Simulation summary

1. beta-Ga2O3 (C2/m), interstitial Li, charge +1, Cs symmetry, atom: the defect's Li, with 4 O and 4 Ga as neighbours: r2SCAN on-site force constant (stiffest axis, with all other atoms held) 16.7 eV/Å², on-site force constant (middle axis, with all other atoms held) 6.41 eV/Å², on-site force constant (softest axis, with all other atoms held) 2.94 eV/Å²
2. 2H-WS2 (P63/mmc), C on S's site next to C on S's site, 2H polytype, at the measured lattice, charge -1, D3h symmetry, atom: the other of the defect's two C, with 1 C and 3 W as neighbours: r2SCAN on-site force constant (stiffest axis, with all other atoms held) 21.5 eV/Å², on-site force constant (middle axis, with all other atoms held) 21.2 eV/Å², on-site force constant (softest axis, with all other atoms held) 15.3 eV/Å²
3. hexagonal boron nitride, nitrogen-carbon pair (NB–CB), at the measured lattice, charge 0, C1 symmetry, atom: the defect's C, with 3 N as neighbours: r2SCAN on-site force constant (stiffest axis, with all other atoms held) 74.1 eV/Å², on-site force constant (middle axis, with all other atoms held) 49.9 eV/Å², on-site force constant (softest axis, with all other atoms held) 20.2 eV/Å²
4. monoclinic hafnium oxide (P2<sub>1</sub>/c, no. 14), lanthanum-carbon pair (LaHf–CO), charge 0, at a 4-fold site of O, C1 symmetry, atom: the defect's C, with 1 O, 3 Hf and 1 La as neighbours: r2SCAN on-site force constant (stiffest axis, with all other atoms held) 28.6 eV/Å², on-site force constant (middle axis, with all other atoms held) 27.3 eV/Å², on-site force constant (softest axis, with all other atoms held) 8.83 eV/Å²